crystal & space group & system & theory & computed band gap E$_{g}$ [eV] \\
\hline
Al$_{2}$Se$_{5}$ & C2/m, #12 & at 3 gigapascals & rev-vdW-DF2 & 1.26 \\
Zn$_{3}$Ga$_{3}$Si$_{2}$TaO$_{14}$ & P321, #150 & - & PBEsol & 2.65 \\